Computed values

Task: estimate the PET-MAD-S 1.6 (machine-learned potential) result for ordered Sn₀.₅Ge₂.₅N₄ in Pm.
Answer: B0 157 GPa

Q: What does PET-OMat-S (machine-learned potential) give for PbSi₅N₈ in R3̄m (same cell size and shape as GeSi₅N₈)?
A: The B0 is 354 GPa.